Computed values

calcium niobium oxide Ca2Nb2O7 [Fd-3m]; DFT-HSE06; computed E_gap: 2.92 eV; vs observed: Ca2Nb2O7 (phase not stated): band gap 4.3 eV (powder)
alpha-V2C, (110) slab; DFT (LDA); vacuum work function: 3.45 eV
ordered Ge0.5Si0.5O2 [Cmmm], (100) slab; DFT-r2SCAN; ionisation energy: 8.02 eV
Mn3AlC [Pm-3m]; DFT-r2SCAN; shear modulus μ: 79 GPa; modulus of elasticity in tension: 193 GPa
scandium zinc nitride Sc2ZnN [Cmcm], helium interstitial (He_i); DFT-r2SCAN (remark: in a cell of 16 atoms); single-atom helium binding energy in the host: -1.79 eV; relaxation volume Ω_rel of an interstitial helium atom: 4.8 Å³
Ga3(BN4O12)(NO2)4(NO3)12 [I-4], (101) surface; r2SCAN+rVV10 (remark: may be polar); surface energy σ: 0.26 J/m2
silver bismuth selenide Ag3BiSe4 [P-1]; r2SCAN+rVV10; average volume per atom: 24.1 Å^3/atom
Co2TiSi [Fm-3m], (110) surface; BEEF-vdW, on RPBE's structures; H adsorption energy (BEEF-vdW): -0.64 eV; S adsorption energy (BEEF-vdW): -2.82 eV; hydrogen adsorption energy minus sulfur adsorption energy with the BEEF-vdW functional: 2.18 eV